1. TaNbMo10 (C2/m): rVV10 (remark: doubtful: it includes the strain energy of another functional's geometry) energy of mixing from NbMo5 and TaMo5 in the Cmmm structure 0.011 meV/atom